Computed values

Crystal, Space group, Theory, Result
Cu4ZrSnO6, Cm, HSE, calculated smallest direct gap 1.225 eV
MgPdCs2Br6, "I4/mmm, tetragonal", HSE, calculated smallest direct gap 2.185 eV; median energy of the optical transitions 8.671 eV